Relaxed structures from a DFT study of these cases:
- C on O's site with added H near the interface of amorphous Al2O3 on bixbyite In2O3(001)
- C on O's site near the interface of amorphous Al2O3 on bixbyite In2O3(001)

They can include metastable forms and reference structures, such as a clean host or a free molecule. Learned potentials proposed many of the starting structures, and made any amorphous part.

A periodic cell (Al44CIn48O137, charge +2, net moment 2 μB), relaxed in r2SCAN:
230
Lattice="10.1571 0 0 0 10.1571 0 0 0 26.5713" pbc="T T T"
O 6.707 4.126 0.056
O 2.128 4.543 0.161
O 3.905 9.347 0.314
In 0.19 4.949 1.002
In 2.638 7.727 0.973
In 0.22 9.799 1.067
In 7.96 2.716 1.165
In 2.759 2.769 1.179
In 5.309 5.405 1.168
In 7.631 7.717 1.176
In 5.265 0.5 1.292
O 9.328 1.23 2.069
O 1.219 6.413 2.113
O 6.336 9.077 2.13
O 4.264 3.977 2.191
O 4.006 6.75 2.304
O 1.728 9.139 2.406
O 3.671 1.305 2.54
O 8.824 4.157 2.471
O 6.768 6.29 2.49
O 9.097 8.644 2.464
O 6.531 1.721 2.582
O 1.412 3.624 2.59
In 7.85 0.113 3.331
In 2.692 5.215 3.3
In 10.026 2.687 3.669
In 0.501 7.74 3.653
In 5.527 7.721 3.656
In 4.948 2.654 3.755
In 2.676 0.14 3.99
In 7.811 5.215 4.033
O 4.021 8.705 4.733
O 8.777 1.273 4.844
O 1.377 1.709 4.811
O 6.471 3.665 4.804
O 9.12 6.8 4.783
O 6.805 9.176 4.835
O 3.684 4.124 4.88
O 1.753 6.341 4.853
O 9.236 4.026 5.241
O 6.341 6.425 5.218
O 1.269 9.105 5.199
O 4.118 1.323 5.264
In 0.176 0.498 6.209
In 2.712 2.7 6.216
In 7.804 2.694 6.211
In 5.245 4.891 6.224
In 0.177 5.579 6.206
In 2.696 7.769 6.199
In 7.772 7.771 6.194
In 5.25 9.956 6.191
O 9.201 9.12 7.15
O 6.357 1.359 7.16
O 1.293 4.048 7.192
O 4.123 6.435 7.186
O 6.822 4.12 7.541
O 8.755 6.359 7.535
O 3.66 9.206 7.527
O 1.736 1.285 7.567
O 9.136 1.731 7.627
O 1.362 6.816 7.624
O 6.431 8.746 7.609
O 4.046 3.662 7.659
In 7.771 0.169 8.373
In 2.704 5.249 8.415
In 0.514 2.714 8.744
In 4.88 7.801 8.731
In 9.978 7.794 8.724
In 5.594 2.699 8.751
In 2.697 0.176 9.086
In 7.795 5.243 9.066
O 6.434 6.822 9.813
O 6.813 1.281 9.928
O 4.032 1.751 9.935
O 9.138 3.676 9.867
O 1.345 8.772 9.864
O 8.745 9.226 9.906
O 1.73 4.154 9.973
O 3.644 6.398 9.962
O 1.268 1.386 10.341
O 6.384 4.061 10.289
O 9.223 6.449 10.305
O 4.106 9.164 10.305
In 5.26 5.604 11.227
In 7.762 7.798 11.22
In 5.218 0.538 11.293
In 2.683 2.717 11.319
In 7.802 2.719 11.258
In 0.163 4.913 11.286
In 2.688 7.848 11.285
In 0.126 10.016 11.265
O 4.141 4.071 12.17
O 6.305 9.128 12.199
O 9.198 1.394 12.373
O 1.245 6.471 12.369
O 6.427 1.811 12.623
O 8.761 4.15 12.633
O 6.843 6.35 12.568
O 9.093 8.781 12.614
O 1.695 9.242 12.624
O 1.376 3.692 12.749
O 4.046 6.901 12.681
O 3.605 1.354 12.875
In 7.697 0.137 13.392
In 2.734 5.311 13.398
In 4.94 2.805 13.802
In 5.643 7.67 13.807
In 0.399 7.805 13.81
In 9.963 2.81 13.891
In 2.383 0.273 14.233
In 7.912 5.332 14.164
O 3.863 4.323 14.829
O 8.913 7.038 14.892
O 6.91 8.988 14.863
O 0.992 1.611 15.146
O 6.713 3.579 15.056
C 3.97 8.844 15.125
O 8.615 1.129 15.191
O 5.714 1.292 15.197
O 6.149 6.155 15.249
O 2.164 6.376 15.294
O 0.977 9.158 15.313
O 9.34 4.206 15.371
Al 7.206 2.011 15.777
Al 7.953 8.113 15.94
Al 10.046 0.265 16.103
Al 4.701 0.32 16.184
Al 6.015 4.729 16.235
O 3.234 1.219 16.315
Al 3.106 4.96 16.31
O 1.613 3.974 16.475
Al 1.819 2.187 16.79
Al 0.028 4.79 16.785
Al 1.741 7.209 16.814
O 9.084 9.093 16.927
O 4.634 4.088 17.156
O 0.144 6.51 17.277
O 7.003 7.64 17.345
O 7.454 4.882 17.378
O 7.284 2.103 17.542
O 0.541 1.145 17.568
O 5.597 9.993 17.56
O 3.02 6.182 17.666
O 1.432 8.558 17.952
Al 9.811 8.153 18.332
Al 7.986 3.493 18.44
O 9.758 3.969 18.395
Al 7.444 6.319 18.384
O 2.387 2.839 18.536
Al 5.848 8.419 18.508
Al 4.119 3.246 18.614
Al 6.51 0.881 18.726
O 4.152 8.214 18.95
Al 0.698 0.745 19.302
O 5.942 6.524 19.256
Al 2.544 8.771 19.296
O 4.971 1.837 19.375
Al 3.762 6.419 19.351
O 8.746 6.974 19.428
Al 1.064 3.609 19.501
O 6.818 9.438 19.577
O 9.726 9.527 19.624
O 6.881 3.955 19.716
O 4.185 4.593 19.733
O 2.398 0.297 19.76
O 7.689 1.487 20.014
O 2.145 7.268 20.119
O 0.255 2.2 20.246
Al 5.876 5.304 20.62
O 1.795 4.733 20.657
Al 8.214 9.883 20.659
Al 3.908 1.016 20.767
Al 6.485 2.59 20.919
O 4.357 6.373 21.204
Al 8.466 6.822 21.239
O 3.068 2.428 21.535
Al 3.6 4.215 21.507
Al 1.504 6.325 21.459
O 5.542 1.216 21.712
Al 9.298 2.311 21.679
O 5.415 3.94 21.797
O 7.189 5.76 21.752
O 7.871 8.421 21.792
O 3.7 9.499 21.755
O 9.122 0.567 22.046
O 9.951 6.157 21.962
O 7.771 3.03 22.077
Al 3.961 7.752 22.2
O 0.197 3.399 22.64
O 2.323 7.31 22.743
Al 1.888 2.797 22.94
O 1.453 0.926 22.967
Al 6.834 4.228 23.098
O 2.816 4.457 23.088
Al 2.904 10.136 23.195
Al 6.976 8.339 23.346
Al 10.119 0.05 23.411
Al 9.878 4.983 23.4
Al 5.704 1.167 23.454
O 5.227 7.84 23.483
O 0.06 8.537 23.943
O 6.899 10.041 23.998
O 4.095 0.877 24.122
O 6.176 2.708 24.125
O 8.318 4.707 24.137
O 5.916 5.347 24.255
O 0.862 5.811 24.499
O 7.872 7.33 24.453
Al 1.717 7.599 24.489
O 2.53 9.232 24.609
O 1.749 2.984 24.709
O 9.482 1.038 24.8
Al 4.918 6.678 24.87
Al 2.479 4.774 24.953
O 3.189 6.66 25.25
Al 7.9 0.401 25.394
Al 7.427 5.696 25.376
Al 9.392 7.764 25.394
Al 0.504 2.164 25.606
O 4.299 4.372 25.602
Al 3.237 0.366 25.744
Al 5.545 3 25.736
O 6.027 6.808 26.306
O 0.884 7.999 26.28
O 8.572 9.173 26.317
O 6.868 1.374 26.412
O 1.612 1.053 26.547
O 4.271 1.872 26.469
O 8.8 6.328 26.538
O 9.67 3.216 26.553

A periodic cell (Al44CIn48O137, net moment 2 μB), relaxed in r2SCAN:
230
Lattice="10.1571 0 0 0 10.1571 0 0 0 26.5713" pbc="T T T"
O 6.564 4.019 0.122
O 1.954 4.531 0.195
O 3.868 9.415 0.325
In 2.646 7.72 0.92
In 0.09 4.941 1.025
In 7.878 2.669 1.14
In 7.587 7.713 1.137
In 0.203 9.793 1.069
In 5.264 0.531 1.25
In 2.708 2.8 1.178
In 5.293 5.392 1.174
O 9.306 1.21 2.094
O 1.182 6.409 2.122
O 6.301 9.067 2.125
O 4.199 4.001 2.22
O 3.985 6.758 2.294
O 1.713 9.126 2.402
O 3.645 1.318 2.524
O 8.759 4.121 2.474
O 6.755 6.29 2.492
O 9.062 8.624 2.459
O 6.494 1.706 2.623
O 1.374 3.608 2.64
In 7.819 0.093 3.318
In 2.649 5.217 3.292
In 0.477 7.731 3.638
In 5.504 7.717 3.64
In 4.906 2.653 3.747
In 9.984 2.658 3.664
In 2.658 0.131 3.967
In 7.782 5.201 4.031
O 4.002 8.697 4.733
O 1.349 1.685 4.819
O 6.439 3.652 4.814
O 9.101 6.783 4.786
O 6.785 9.16 4.84
O 8.743 1.247 4.858
O 3.65 4.117 4.895
O 1.729 6.33 4.863
O 9.206 4.009 5.246
O 6.318 6.413 5.218
O 1.25 9.089 5.196
O 4.094 1.307 5.263
In 0.156 0.476 6.208
In 2.688 2.682 6.212
In 7.779 2.673 6.213
In 5.222 4.874 6.221
In 0.156 5.562 6.204
In 2.674 7.755 6.194
In 7.754 7.755 6.191
In 5.231 9.941 6.186
O 6.339 1.339 7.169
O 1.269 4.027 7.197
O 4.103 6.419 7.17
O 9.185 9.099 7.158
O 6.805 4.104 7.548
O 8.736 6.341 7.538
O 3.647 9.185 7.526
O 1.722 1.261 7.573
O 9.121 1.711 7.633
O 1.341 6.798 7.628
O 6.417 8.73 7.61
O 4.029 3.639 7.663
In 7.758 0.147 8.386
In 2.687 5.224 8.411
In 4.871 7.772 8.729
In 9.959 7.769 8.739
In 0.506 2.684 8.753
In 5.584 2.686 8.764
In 2.695 0.151 9.091
In 7.781 5.228 9.076
O 6.429 6.808 9.819
O 6.812 1.273 9.933
O 4.031 1.72 9.929
O 9.13 3.65 9.869
O 3.643 6.366 9.925
O 1.342 8.742 9.871
O 8.739 9.201 9.917
O 1.723 4.116 9.978
O 1.268 1.351 10.347
O 6.384 4.048 10.3
O 9.207 6.418 10.313
O 4.103 9.14 10.303
In 5.218 0.518 11.311
In 2.687 2.679 11.332
In 7.806 2.702 11.277
In 0.152 4.872 11.297
In 5.261 5.593 11.253
In 2.695 7.802 11.276
In 7.747 7.776 11.259
In 0.134 9.979 11.283
O 4.154 4.017 12.164
O 6.324 9.129 12.191
O 1.24 6.426 12.33
O 9.217 1.368 12.38
O 6.442 1.805 12.63
O 6.824 6.356 12.602
O 4.042 6.824 12.613
O 9.13 8.742 12.621
O 1.704 9.191 12.648
O 8.774 4.114 12.656
O 1.378 3.645 12.764
O 3.631 1.327 12.854
In 7.717 0.122 13.394
In 2.741 5.278 13.376
In 4.955 2.788 13.827
In 0.433 7.736 13.81
In 10 2.752 13.945
In 5.551 7.699 13.904
In 2.507 0.141 14.245
In 7.915 5.323 14.17
O 3.883 4.338 14.824
O 7.042 8.982 14.839
O 8.967 6.989 14.912
C 4.141 8.958 15.03
O 6.74 3.575 15.075
O 8.706 1.162 15.199
O 5.764 1.29 15.199
O 1.118 1.487 15.155
O 2.109 6.354 15.228
O 6.19 6.147 15.261
O 9.377 4.189 15.385
O 1.084 8.983 15.425
Al 7.255 2.003 15.783
Al 8.015 8.1 15.936
Al 10.136 0.224 16.127
Al 4.676 0.38 16.198
Al 6.031 4.733 16.246
Al 3.104 5.013 16.292
O 1.634 3.986 16.476
O 3.399 1.465 16.575
Al 1.719 7.37 16.676
Al 1.86 2.218 16.845
Al 0.067 4.835 16.782
O 9.127 9.095 16.933
O 4.637 4.154 17.165
O 0.179 6.56 17.268
O 7.037 7.655 17.335
O 7.478 4.896 17.38
O 7.325 2.104 17.55
O 5.627 10.01 17.541
O 0.571 1.155 17.577
O 3.03 6.288 17.586
O 1.442 8.611 17.981
Al 8.009 3.513 18.43
O 9.774 4.013 18.402
Al 7.46 6.337 18.38
Al 9.845 8.154 18.35
Al 5.862 8.442 18.472
O 2.355 2.887 18.59
Al 4.102 3.226 18.572
Al 6.521 0.886 18.725
O 4.177 8.24 18.953
O 5.939 6.517 19.223
Al 0.711 0.75 19.313
Al 3.778 6.431 19.299
Al 2.57 8.788 19.305
O 4.984 1.847 19.388
O 8.763 6.989 19.425
Al 1.049 3.639 19.535
O 6.828 9.432 19.566
O 9.729 9.536 19.641
O 6.891 3.936 19.703
O 4.18 4.593 19.702
O 2.409 0.312 19.786
O 7.683 1.47 20.035
O 2.161 7.28 20.106
O 0.236 2.208 20.239
Al 5.882 5.294 20.59
O 1.801 4.758 20.678
Al 8.206 9.881 20.668
Al 3.921 1.033 20.78
Al 6.477 2.587 20.917
O 4.361 6.369 21.186
Al 8.48 6.842 21.234
O 3.076 2.447 21.538
Al 3.605 4.24 21.499
Al 1.531 6.357 21.456
O 5.541 1.225 21.736
Al 9.3 2.302 21.681
O 7.236 5.733 21.678
O 5.424 3.946 21.778
O 7.837 8.421 21.797
O 3.72 9.497 21.764
O 9.977 6.193 21.952
O 9.129 0.56 22.051
O 7.769 3.006 22.086
Al 3.995 7.74 22.218
O 0.213 3.411 22.604
O 2.348 7.324 22.75
O 1.459 0.943 22.945
Al 1.9 2.816 22.942
Al 6.889 4.244 23.077
O 2.82 4.468 23.102
Al 2.911 10.149 23.188
Al 10.138 0.054 23.41
Al 9.931 5 23.372
Al 6.914 8.316 23.358
Al 5.703 1.189 23.484
O 5.197 7.771 23.524
O 0.095 8.542 23.93
O 6.875 10.032 23.997
O 4.079 0.913 24.117
O 8.4 4.701 24.121
O 6.087 5.404 24.146
O 6.144 2.737 24.157
O 7.933 7.379 24.42
O 0.871 5.848 24.493
Al 1.735 7.644 24.488
O 2.496 9.294 24.617
O 1.704 3 24.71
O 9.473 1.019 24.795
Al 4.841 6.378 24.909
Al 2.422 4.787 25.033
Al 7.472 5.791 25.25
O 3.133 6.774 25.343
Al 7.904 0.338 25.393
Al 9.434 7.764 25.386
Al 0.456 2.18 25.617
Al 5.327 3.226 25.636
O 4.215 4.607 25.582
Al 3.21 0.422 25.743
O 6.046 6.751 26.279
O 0.873 8.035 26.295
O 8.598 9.13 26.312
O 4.229 1.959 26.432
O 6.915 1.177 26.516
O 8.794 6.324 26.513
O 1.577 1.084 26.56
O 9.58 3.185 26.561

A periodic cell (Al44CIn48O137, charge +1, net moment 1 μB), relaxed in r2SCAN:
230
Lattice="10.1571 0 0 0 10.1571 0 0 0 26.5713" pbc="T T T"
O 6.563 4.022 0.126
O 1.961 4.536 0.204
O 3.872 9.418 0.329
In 2.651 7.724 0.924
In 0.092 4.943 1.03
In 7.879 2.67 1.137
In 7.592 7.717 1.139
In 0.207 9.801 1.068
In 5.27 0.532 1.248
In 2.708 2.799 1.182
In 5.299 5.393 1.184
O 9.305 1.211 2.094
O 1.184 6.411 2.122
O 6.3 9.066 2.126
O 4.199 4.002 2.221
O 3.985 6.757 2.298
O 1.711 9.126 2.403
O 3.643 1.315 2.525
O 8.756 4.119 2.475
O 6.756 6.293 2.496
O 9.061 8.628 2.462
O 6.494 1.705 2.622
O 1.373 3.606 2.644
In 7.814 0.091 3.312
In 2.646 5.215 3.287
In 0.469 7.728 3.631
In 5.497 7.715 3.634
In 4.9 2.645 3.741
In 9.978 2.655 3.658
In 2.65 0.126 3.961
In 7.771 5.193 4.026
O 3.992 8.69 4.735
O 1.336 1.674 4.817
O 6.427 3.644 4.811
O 9.09 6.778 4.782
O 6.775 9.157 4.839
O 8.733 1.239 4.858
O 3.637 4.107 4.894
O 1.717 6.319 4.861
O 9.191 3.998 5.245
O 6.304 6.406 5.216
O 1.238 9.081 5.195
O 4.085 1.3 5.265
In 0.14 0.465 6.197
In 2.672 2.669 6.198
In 7.765 2.66 6.199
In 5.206 4.863 6.208
In 0.14 5.554 6.185
In 2.658 7.747 6.181
In 7.737 7.746 6.176
In 5.217 9.927 6.174
O 6.324 1.32 7.168
O 1.245 4.014 7.185
O 4.082 6.404 7.159
O 9.165 9.09 7.155
O 6.778 4.082 7.538
O 8.716 6.329 7.531
O 3.629 9.172 7.531
O 1.704 1.25 7.574
O 9.097 1.696 7.634
O 1.318 6.792 7.622
O 6.399 8.715 7.61
O 4.005 3.62 7.665
In 7.739 0.131 8.377
In 2.655 5.207 8.375
In 5.556 2.646 8.736
In 0.482 2.673 8.734
In 4.845 7.758 8.707
In 9.929 7.758 8.715
In 7.755 5.208 9.046
In 2.677 0.135 9.081
O 6.389 6.774 9.806
O 6.782 1.236 9.946
O 4.015 1.683 9.939
O 9.102 3.641 9.855
O 3.591 6.353 9.894
O 1.301 8.736 9.87
O 8.714 9.186 9.918
O 1.699 4.108 9.972
O 1.248 1.338 10.342
O 6.353 4.002 10.27
O 9.171 6.415 10.307
O 4.075 9.103 10.325
In 5.183 5.515 11.152
In 2.619 7.777 11.242
In 7.718 7.755 11.233
In 5.197 0.473 11.316
In 2.664 2.654 11.308
In 7.768 2.686 11.252
In 0.121 4.869 11.263
In 0.106 9.98 11.267
O 4.116 3.976 12.156
O 6.343 9.094 12.215
O 9.186 1.38 12.351
O 1.153 6.423 12.377
O 6.754 6.278 12.549
O 3.912 6.711 12.537
O 8.735 4.125 12.622
O 9.092 8.775 12.636
O 6.416 1.774 12.658
O 1.346 3.62 12.736
O 1.712 9.196 12.666
O 3.624 1.312 12.891
In 7.696 0.13 13.365
In 2.641 5.216 13.389
In 5.401 7.424 13.745
In 4.955 2.811 13.816
In 0.414 7.793 13.834
In 9.93 2.782 13.893
In 7.937 5.361 14.148
In 2.445 0.241 14.256
O 3.922 4.39 14.803
O 8.807 7.174 14.83
O 0.98 1.555 15.121
O 6.837 3.631 15.058
C 5.278 9.022 15.062
O 6.745 9.238 15.086
O 8.619 1.117 15.167
O 9.446 4.299 15.313
O 6.252 6.173 15.293
O 2.186 6.397 15.253
O 5.657 1.54 15.387
O 1.123 9.06 15.403
Al 7.255 2.056 15.813
Al 7.874 8.151 15.967
Al 10.099 0.24 16.107
Al 4.753 0.337 16.228
O 3.169 1.047 16.255
Al 6.098 4.738 16.256
Al 3.154 5.003 16.299
O 1.683 3.959 16.431
Al 1.748 7.303 16.748
Al 1.856 2.164 16.778
Al 0.109 4.819 16.766
O 9.095 9.095 16.893
O 4.683 4.113 17.144
O 0.172 6.549 17.214
O 7.516 4.924 17.405
O 6.989 7.692 17.391
O 0.568 1.145 17.56
O 7.399 2.132 17.576
O 3.043 6.241 17.627
O 5.607 10.097 17.665
O 1.439 8.58 17.988
Al 9.829 8.166 18.332
O 9.838 3.996 18.369
Al 7.451 6.359 18.414
O 2.45 2.833 18.499
Al 8.061 3.541 18.464
Al 4.176 3.281 18.62
Al 5.853 8.491 18.55
Al 6.577 0.935 18.778
O 4.164 8.243 18.955
Al 0.72 0.744 19.302
Al 3.788 6.445 19.347
O 5.95 6.55 19.277
Al 2.559 8.785 19.331
O 5.032 1.899 19.421
O 8.784 7 19.419
Al 1.126 3.607 19.49
O 6.854 9.47 19.618
O 9.734 9.542 19.619
O 6.926 3.969 19.722
O 4.216 4.627 19.721
O 2.421 0.318 19.772
O 7.74 1.511 20.066
O 2.174 7.271 20.125
O 0.28 2.212 20.214
O 1.84 4.746 20.624
Al 5.912 5.329 20.64
Al 8.242 9.885 20.702
Al 3.947 1.041 20.796
Al 6.497 2.615 20.944
O 4.373 6.384 21.216
Al 8.523 6.848 21.249
O 3.095 2.46 21.53
Al 3.631 4.244 21.512
Al 1.571 6.322 21.481
O 5.565 1.237 21.745
Al 9.313 2.313 21.654
O 7.271 5.754 21.704
O 5.444 3.963 21.795
O 7.881 8.424 21.812
O 3.732 9.512 21.764
O 9.171 0.572 22.047
O 10.012 6.178 21.953
O 7.79 3.017 22.106
Al 4.006 7.757 22.247
O 0.222 3.42 22.581
O 2.36 7.337 22.761
O 1.48 0.961 22.947
Al 1.9 2.829 22.934
Al 6.914 4.236 23.118
O 2.792 4.504 23.07
Al 2.926 0.007 23.195
Al 0.004 0.066 23.422
Al 9.944 4.997 23.384
Al 6.939 8.315 23.368
Al 5.725 1.189 23.497
O 5.218 7.783 23.536
O 0.105 8.553 23.934
O 6.902 10.035 23.994
O 4.099 0.919 24.121
O 8.42 4.697 24.146
O 6.159 2.742 24.166
O 6.105 5.413 24.155
O 7.952 7.376 24.43
O 0.875 5.861 24.503
Al 1.743 7.656 24.495
O 2.506 9.306 24.618
O 1.703 3.026 24.701
O 9.487 1.03 24.798
Al 4.852 6.379 24.918
Al 2.421 4.807 25.046
Al 7.485 5.795 25.267
O 3.142 6.779 25.347
Al 7.921 0.343 25.398
Al 9.448 7.766 25.393
Al 0.466 2.195 25.618
Al 5.327 3.228 25.64
O 4.215 4.607 25.559
Al 3.219 0.428 25.749
O 6.053 6.752 26.288
O 0.886 8.044 26.296
O 8.611 9.134 26.316
O 4.233 1.963 26.435
O 6.92 1.178 26.512
O 8.803 6.329 26.526
O 1.586 1.097 26.557
O 9.586 3.19 26.566

A periodic cell (Al44CIn48O137, charge +4), relaxed in r2SCAN:
230
Lattice="10.1571 0 0 0 10.1571 0 0 0 26.5713" pbc="T T T"
O 8.848 6.379 -0.001
O 6.566 4.1 0.101
O 2.027 4.561 0.332
O 3.928 9.502 0.35
In 2.725 7.812 0.974
In 7.926 2.738 1.112
In 0.127 5 1.102
In 0.258 9.871 1.078
In 5.34 0.603 1.246
In 7.649 7.789 1.158
In 2.749 2.806 1.261
In 5.391 5.463 1.27
O 9.351 1.279 2.087
O 6.348 9.128 2.136
O 4.253 4.058 2.237
O 1.239 6.475 2.152
O 4.045 6.818 2.346
O 1.757 9.198 2.419
O 8.78 4.166 2.485
O 6.831 6.373 2.534
O 9.113 8.698 2.478
O 3.708 1.356 2.551
O 6.548 1.778 2.617
O 1.415 3.656 2.704
In 7.856 0.152 3.307
In 2.693 5.274 3.302
In 0.506 7.787 3.644
In 10.007 2.698 3.666
In 5.546 7.789 3.655
In 4.953 2.695 3.753
In 2.692 0.179 3.981
In 7.817 5.246 4.048
O 1.367 1.717 4.832
O 6.463 3.708 4.824
O 9.132 6.827 4.804
O 4.029 8.742 4.767
O 8.765 1.285 4.862
O 3.678 4.165 4.913
O 1.758 6.366 4.89
O 6.817 9.22 4.855
O 6.331 6.464 5.243
O 1.276 9.123 5.212
O 4.117 1.361 5.285
O 9.228 4.044 5.262
In 0.165 0.502 6.181
In 2.697 2.728 6.191
In 7.792 2.707 6.182
In 5.23 4.924 6.21
In 0.183 5.599 6.184
In 2.689 7.79 6.188
In 7.77 7.794 6.174
In 5.242 9.976 6.169
O 6.345 1.369 7.164
O 1.275 4.068 7.214
O 4.109 6.447 7.229
O 9.204 9.127 7.166
O 6.797 4.12 7.542
O 1.716 1.299 7.579
O 9.108 1.734 7.629
O 8.753 6.372 7.551
O 6.42 8.757 7.623
O 3.649 9.215 7.554
O 4.014 3.681 7.687
O 1.367 6.835 7.661
In 7.759 0.173 8.325
In 2.687 5.261 8.402
In 0.489 2.713 8.693
In 5.569 2.692 8.695
In 4.86 7.815 8.705
In 9.96 7.788 8.706
In 7.785 5.231 9.021
In 2.654 0.162 9.061
O 9.116 3.658 9.85
O 6.396 6.802 9.796
O 6.795 1.254 9.929
O 4.017 1.733 9.919
O 1.304 8.758 9.928
O 8.69 9.214 9.896
O 1.717 4.163 9.997
O 3.617 6.378 10.04
O 1.222 1.378 10.349
O 6.364 4.031 10.274
O 9.191 6.452 10.344
O 4.053 9.153 10.335
In 5.217 0.523 11.227
In 2.665 2.699 11.239
In 7.761 2.693 11.213
In 0.119 4.874 11.232
In 5.253 5.563 11.162
In 7.684 7.793 11.161
In 0.03 10.025 11.205
In 2.67 7.843 11.295
O 4.154 4.053 12.192
O 6.212 9.088 12.224
O 9.123 1.349 12.384
O 1.232 6.376 12.406
O 6.383 1.8 12.633
O 8.749 4.109 12.59
O 6.779 6.279 12.552
O 8.951 8.792 12.592
O 1.487 9.21 12.7
O 3.586 1.391 12.826
O 1.384 3.588 12.776
O 3.921 6.973 12.865
In 2.749 5.205 13.288
In 7.58 0.124 13.396
In 0.242 7.745 13.618
In 9.925 2.719 13.816
In 4.912 2.8 13.803
In 5.666 7.595 13.802
In 2.401 0.342 14.097
In 7.876 5.245 14.109
O 8.924 6.975 14.797
O 3.788 4.477 14.894
O 6.863 8.933 14.889
O 0.828 1.278 15.142
O 6.576 3.565 15.073
O 5.564 1.192 15.208
O 8.425 1.178 15.207
C 2.896 8.648 15.2
O 9.247 4.038 15.293
O 6.281 6.188 15.341
O 2.046 7.665 15.358
Al 7.001 1.994 15.806
O 4.002 8.604 15.818
Al 7.971 8.024 15.887
Al 9.727 0.538 16.24
Al 4.661 0.164 16.286
O 3.181 1.091 16.278
O 1.561 3.764 16.269
Al 6.093 4.756 16.328
Al 3.172 4.508 16.53
Al 10.117 4.569 16.694
O 9.312 9.041 16.682
Al 1.818 2.031 16.821
O 0.163 6.264 17.024
Al 1.691 7.026 17.078
O 4.746 3.898 17.179
O 7.537 4.836 17.419
O 7.229 2.024 17.549
O 7.282 7.689 17.451
O 0.476 1.166 17.644
O 2.924 5.906 17.605
O 5.609 9.871 17.629
O 1.389 8.413 18.09
O 9.757 3.821 18.31
O 2.459 2.882 18.397
Al 7.687 6.295 18.433
Al 9.748 8.31 18.401
Al 7.982 3.369 18.491
Al 5.876 8.258 18.634
Al 4.214 3.146 18.702
Al 6.48 0.796 18.794
O 4.11 7.951 18.895
O 6.225 6.553 19.321
Al 0.717 0.768 19.408
O 4.953 1.705 19.387
Al 1.09 3.648 19.402
O 8.996 6.987 19.442
Al 2.612 8.728 19.413
Al 3.385 6.186 19.527
O 9.645 9.64 19.587
O 2.413 0.285 19.739
O 6.888 3.903 19.725
O 4.289 4.538 19.733
O 6.781 9.401 19.683
O 7.709 1.489 19.99
O 1.852 4.991 20.177
O 0.352 2.269 20.265
O 2.166 7.353 20.362
Al 6.012 5.359 20.637
Al 8.195 9.893 20.751
Al 4.014 1.005 20.862
Al 6.596 2.606 21
O 4.395 6.324 21.205
Al 8.66 6.835 21.309
O 3.186 2.487 21.535
Al 3.831 4.208 21.527
Al 9.404 2.329 21.731
O 7.398 5.717 21.694
Al 1.712 6.183 21.709
O 5.639 1.252 21.763
O 5.557 3.978 21.84
O 7.956 8.409 21.829
O 3.768 9.529 21.755
O 9.227 0.58 22.029
O 7.873 3.008 22.127
O 10.114 6.146 22.053
Al 4.06 7.749 22.241
O 0.256 3.458 22.608
O 2.572 4.706 22.64
O 1.537 1.009 22.93
Al 1.925 2.892 22.889
O 2.474 7.378 22.895
Al 2.969 0.017 23.224
Al 7.012 4.26 23.161
Al 0.065 0.093 23.439
Al 7.007 8.326 23.4
Al 5.795 1.208 23.532
Al 10.008 5.012 23.487
O 5.279 7.805 23.514
O 0.162 8.586 23.959
O 6.982 10.062 23.996
O 4.155 0.952 24.111
O 6.223 2.774 24.17
O 8.48 4.699 24.215
O 6.182 5.463 24.156
O 8.015 7.391 24.461
O 0.95 5.894 24.59
Al 1.812 7.736 24.587
O 1.786 3.182 24.652
O 2.53 9.394 24.676
O 9.562 1.107 24.784
Al 4.893 6.401 24.926
Al 2.412 4.925 25.245
O 4.188 4.628 25.324
Al 7.525 5.817 25.323
Al 7.997 0.405 25.402
Al 9.498 7.812 25.428
O 3.197 6.843 25.479
Al 0.547 2.296 25.601
Al 5.335 3.299 25.607
Al 3.278 0.513 25.774
O 6.078 6.775 26.308
O 0.935 8.102 26.332
O 8.67 9.197 26.324
O 4.276 2.042 26.437
O 6.983 1.239 26.502
O 1.649 1.201 26.55
O 9.656 3.277 26.559
